Simulation summary

[r²SCAN with semicore states] amorphous InGaZnO_x (In/Ga/Zn molar ratio 3/2/1), In atom (bonded to 6 O at 2.10 to 2.34 Å), defect-free, quenched sample 4 (remark: such values missed their lab check, which had only other elements; a learned potential made the glass): ¹¹⁵In quadrupolar coupling constant C_Q = 196 MHz
[LAK on r²SCAN geometries] amorphous indium-gallium oxide (2:1 In:Ga), In atom (bonded to 6 O at 2.12 to 2.33 Å), defect-free, quenched sample 4 (remark: such values missed their lab check, which had only other elements; a learned potential made the glass): ¹¹⁵In quadrupolar coupling constant C_Q = -132 MHz
[LAK on r²SCAN geometries] amorphous In-Ga-Zn oxide (In:Ga:Zn = 4:1:1), In atom (with a share of the trapped electrons; neighbours O at 2.19, 2.21, 2.24, 2.30 and 2.42 Å; nearest metal In at 2.86 Å; 2.58 Å from the defect) at an O vacancy holding one H (charge -1; as H on metal; the missing O was bonded to 3 In; nearest metals In at 1.4 Å, In at 2.2 Å, In at 2.6 Å, In at 3.6 Å and Ga at 3.8 Å) (remark: such values missed their lab check, which had only other elements; a learned potential made the glass; metals trap two of the electrons, and in HSE06 such forms are almost never as stable as charge +1; includes a lasting rearrangement of the glass; the sign means little, as η is near 1): ¹¹⁵In quadrupolar coupling constant C_Q = 232 MHz, asymmetry parameter of the nuclear quadrupole interaction = 0.93
[HSE06 on r²SCAN geometries] amorphous indium-zinc oxide (5:1 In:Zn), In atom (bonded to 5 O; 3.95 Å from the defect) at an O vacancy (charge +2; the missing O was bonded to 3 In; nearest metals In at 2.3 Å, In at 2.4 Å, In at 2.4 Å, In at 3.2 Å and In at 3.5 Å) (remark: such values missed their lab check, which had only other elements; a learned potential made the glass): ¹¹⁵In quadrupolar coupling constant C_Q = -265 MHz